{"formula": "Pd3Au(1 0 0)", "sg": "I4/mmm", "case": "slab thickness = 9.8 Å", "xc": "r2SCAN+SOC", "work function φ [eV]": 5.16}
{"formula": "HoNiGe2", "sg": "Cmcm", "case": "(001) surface, 4.1 Å film", "xc": "PBEsol", "magnetic moment [μ_B/atom]": 0.92}